DFT results

When the ZnAuMg6 (100) surface (I4/mmm) (slab thickness = 4.6 Å) is calculated with HSE (remark: doubtful), the vacuum work function is 3.78 eV.

When the (0001) surface of FeCo4 (R-3m) (8.0 Å film) is calculated with r²SCAN, the vacuum work function is 4.48 eV.

When a neutral Nb vacancy defect (6-fold site) in a sheet of Nb2CSSe (35-atom simulation cell) is calculated with GGA-PBEsol (remark: doubtful), the vacuum work function is 5.17 eV.

When the Ag3CaSr (010) surface (Cmcm) (slab thickness = 13.9 Å) is calculated with r2SCAN+SOC, the vacuum work function is 2.86 eV.